{"compound": "Gd5O4(TeO3)2Br3", "space_group": "C2/m", "method": "r²SCAN", "separation of the two highest valence bands in the VBM spin channel [eV]": 0.00}
{"compound": "Y2MnSe4", "space_group": "Fd-3m", "method": "r²SCAN+rVV10", "separation of the two highest valence bands in the VBM spin channel [eV]": 0.00}